r²SCAN run on MgCdZnAs2 (No. 137) finished: shear modulus μ = 26 GPa, Young's modulus = 66 GPa
GGA-PBEsol run on ZnIn2Te4 (I-4) finished: shear modulus μ = 17 GPa, Young's modulus = 42 GPa
r²SCAN run on Nb6Ni8Sn9 (No. 216) finished: shear modulus μ = 66 GPa, Young's modulus = 171 GPa
r²SCAN run on monoclinic lithium zirconate (No. 15) finished: shear modulus μ = 59 GPa, Young's modulus = 150 GPa